{"formula": "TiSc2As3", "sg": "I4/mmm, #139", "xc": "HSE06", "density of states within about 0.2 eV of the Fermi level [states/eV per atom]": 0.281}
{"formula": "SnNiCu4", "sg": "C2, #5", "case": "using the Cu4AuSn cell parameters", "xc": "LDA", "density of states within about 0.2 eV of the Fermi level [states/eV per atom]": 0.429}
{"formula": "Cr2MnSiSe6", "sg": "R3, #146", "xc": "LDA", "density of states within about 0.2 eV of the Fermi level [states/eV per atom]": 0.340, "spin polarisation near the Fermi level [%]": 28.67, "largest spin moment on one atom [μB]": 4.193}
{"formula": "NiGe", "sg": "P6_3/mmc, #194", "xc": "SCAN+rVV10", "density of states within about 0.2 eV of the Fermi level [states/eV per atom]": 0.445, "mean Fermi velocity [10⁵ m/s]": 7.188, "energy relative to the P213 structure [meV/atom]": -132.6}